DFT results

PBE0-D3(BJ)//ωB97X-D3(BJ) run on gas-phase ion-pair formation e⁻ + Ni(CNMe) → Ni⁺ + CNMe⁻ (as loosely held pieces) + e⁻, CNMe: methyl isocyanide (remark: not checked against measurements) finished: thermochemical threshold at 0 K = 9.47 eV
RPBE//rev-vdW-DF2 run on IrCp(CO) adsorbed on Ir(111) (remark: the same calculation in rev-vdW-DF2 missed its lab check) finished: formation energy referenced to solid Ir and gas-phase CH4, H2O and H2 = 7.54 eV
r2SCAN+rVV10 run on amorphous HfO2 with 6.7 OH/nm², reaction O-H* + Hf(NMe2)4 → O-Hf(NMe2)3* + HNMe2 (Hf(NMe2)4 = tetrakis(dimethylamido)hafnium) at a full inhibitor layer of hexanethiol (bound by HexSH + OH* → C6H13S* + H2O; 4.2 per nm²), less one molecule per cell,, surface cell area 1.19 nm² (remark: not checked against measurements; an unconfirmed saddle; one patch of a glass that a learned potential made) finished: ETS relative to the separated reactants = 0.53 eV, barrier height measured from the adsorbed state = 1.32 eV, transition-state energy difference between the inhibited and uninhibited surfaces (inhibited − uninhibited, each at its best site) = 2.59 eV
HSE06 ΔSCF on r2SCAN+rVV10 geometries run on Si(100)-(2×1):Cl with Cl–Si–Si–Cl dimers, Ga atom (in C2H6Ga; bonded to 2 C, and to Cl of the surface) of reacted GaMe3 (split into C2H6ClGa (with Cl from the slab, with no bond to the surface) and CH3 (on Si)), adsorption density 0.85 nm⁻² (remark: not checked against measurements; other products may be lower) finished: XPS shift ΔEB of Ga 2p3/2 relative to Ga with 3 C neighbours in trimethylgallium vapour = 0.09 eV